DFT results

Within HSE06+D3(BJ), hexagonal WVS2Se2 (P-6m2) is found to have a computed energy band gap of 0.43 eV.